Computed values

- amorphous-phase In2O3, In atom (bonded to 6 O at 2.06 to 2.28 Å), defect-free, quenched sample 7: HSE06 on r2SCAN geometries (remark: such values missed their lab check, which had only other elements; a learned potential made the glass) quadrupole coupling C_Q of ¹¹⁵In -183 MHz
- a-InZnO (In:Zn = 2:1), In atom (bonded to 5 O at 2.07 to 2.26 Å), defect-free, quenched sample 4: HSE06 on r2SCAN geometries (remark: such values missed their lab check, which had only other elements; a learned potential made the glass; the sign means little, as η is near 1) quadrupole coupling C_Q of ¹¹⁵In 248 MHz
- a-In–Ga–Zn–O with cation ratio In:Ga:Zn = 5:1:6, In atom (bonded to 6 O at 2.12 to 2.26 Å), defect-free, quenched sample 7: HSE06 on r2SCAN geometries (remark: such values missed their lab check, which had only other elements; a learned potential made the glass) quadrupole coupling C_Q of ¹¹⁵In -128 MHz
- a-InZnO (In:Zn = 1:2), In atom (bonded to 5 O; 3.72 Å from the defect) at an O vacancy holding one H (charge -1; as H on metal; the missing O was bonded to 3 In and 1 Zn; nearest metals In at 2.2 Å, In at 2.2 Å, Zn at 2.3 Å, In at 2.3 Å and In at 3.1 Å): HSE06 on r2SCAN geometries (remark: such values missed their lab check, which had only other elements; a learned potential made the glass; it may ionize in a larger cell; metals trap two of the electrons, and in HSE06 such forms are almost never as stable as charge +1) quadrupole coupling C_Q of ¹¹⁵In 198 MHz
- a-In–Ga–Zn–O with cation ratio In:Ga:Zn = 3:1:1, In atom (bonded to 5 O at 2.04 to 2.48 Å), defect-free, quenched sample 6: r2SCAN (remark: such values missed their lab check, which had only other elements; a learned potential made the glass) quadrupole coupling C_Q of ¹¹⁵In -353 MHz, field-gradient asymmetry η 0.86
- a-InGaO (In:Ga = 3:1), In atom (bonded to 6 O; 3.63 Å from the defect) at interstitial H (charge -1; as H on metal; nearest metals Ga at 1.7 Å, In at 2.3 Å, Ga at 2.9 Å, Ga at 3.2 Å and In at 3.3 Å): HSE06 on r2SCAN geometries (remark: such values missed their lab check, which had only other elements; a learned potential made the glass; usually not the lowest form at this charge) quadrupole coupling C_Q of ¹¹⁵In 134 MHz
- a-In–Ga–Zn–O with cation ratio In:Ga:Zn = 1:4:1, In atom (bonded to 6 O at 2.04 to 2.58 Å), defect-free, quenched sample 7: HSE06 on r2SCAN geometries (remark: such values missed their lab check, which had only other elements; a learned potential made the glass) quadrupole coupling C_Q of ¹¹⁵In -230 MHz
- a-In–Ga–Zn–O with cation ratio In:Ga:Zn = 2:3:1, In atom (with a share of the trapped electrons; neighbours O at 2.17, 2.31 and 2.47 Å; nearest metal Ga at 2.87 Å; 1.45 Å from the defect) at an O vacancy with one H 2.0 Å away (charge -1; as H on metal; the missing O was bonded to 1 In and 2 Ga; the metals nearest to the vacant site are In at 1.5 Å, Ga at 2.0 Å, Ga at 2.6 Å, Zn at 3.3 Å and Ga at 3.4 Å): LAK on r2SCAN geometries (remark: such values missed their lab check, which had only other elements; a learned potential made the glass; it may ionize in a larger cell; metals trap two of the electrons, and in HSE06 such forms are almost never as stable as charge +1; the sign means little, as η is near 1) quadrupole coupling C_Q of ¹¹⁵In -287 MHz, field-gradient asymmetry η 0.95